Within r2SCAN with HSE06 band edges, a largely disordered AlNi gate electrode on HfO2, interfacial oxygen 4.5 nm⁻² (remark: a learned potential made the glass; doubtful) is found to have a φBp of 3.997 eV.
1L SnO on an Al(111) electrode was studied in r2SCAN+rVV10 with HSE06 band edges (remark: this method failed a lab check: a barrier's change between two contacts, against spectra), where its φBn equals 1.589 eV and its φBp equals 2.399 eV.
a film of Fddd TiGe2(111) on P-31m Ta2N(10-10) was studied in r2SCAN+rVV10, where its work of separation per unit area equals 3.18 J/m², its minimum interfacial distance equals 2.16 Å and its work function difference (TiGe2 minus Ta2N) equals 0.23 eV.
the interface between Co(0001) and Si-terminated La2SiO5(010) (X1 oxyorthosilicate type) was studied in r2SCAN+rVV10, where its interface distance d_int equals 1.94 Å.
Within r2SCAN+rVV10, a film of Pa-3 PdAs2(100) on Cmcm ZrSi2(010) is found to have a work of separation per unit area of 2.70 J/m² and a minimum interfacial distance of 2.64 Å.
Ti0.8Mg0.2O1.54N0.17/4H-SiC was studied in dielectric-dependent PBE0 (remark: a learned potential made the glass), where its calculated insulator band gap equals 4.105 eV.
the Sc5Pb3–Ge(001) interface was studied in r2SCAN with HSE06 band edges (remark: this method failed its lab check), where its φBn equals 0.23 eV and its φBp equals 0.43 eV.
a film of P42/mnm MoO2(100) on Fm-3m Fe3Si(110) was studied in r2SCAN+rVV10, where its work of separation per unit area equals 1.79 J/m², its minimum interfacial distance equals 1.65 Å and its work function difference (MoO2 minus Fe3Si) equals 1.52 eV.